Computed values

1. Si0.5Ge0.5(100)-(2×1), with one H on each dimer atom, etch step (*Si)Si(OH)3 + H2O(g) → *SiH + Si(OH)4(g) (H2O breaking the last Si-Si back bond; once the site has reacted with 2 H2O), at the Si that starts bonded to O at 1.63, O at 1.64, O at 1.64 and Si at 2.35 Å, whose 2.35 Å bond breaks, 1.22 nm² cell: r²SCAN+rVV10 (remark: one random arrangement of the alloy; so low a frequency is only rough) TS imaginary frequency (lower bound) 44 cm-1
2. Si(100)-(2×1), with one H on each dimer atom, reaction Si-H* + Ge(OEt)4 → Si-Ge(OEt)3* + EtOH (ligand exchange on a hydrogen-ended surface), 1.18 nm² cell: r²SCAN+rVV10 (remark: crowded by its periodic images; so low a frequency is only rough) TS imaginary frequency (lower bound) 127 cm-1
3. monolayer WSe2, etch step Cl2(g) → Cl (held as an anion, near the surface but with no covalent bond to it) + Cl (on 1 Se) (Cl2 breaking its Cl-Cl bond), 1.51 nm² supercell: r²SCAN+rVV10 (remark: so low a frequency is only rough) TS imaginary frequency (lower bound) 84 cm-1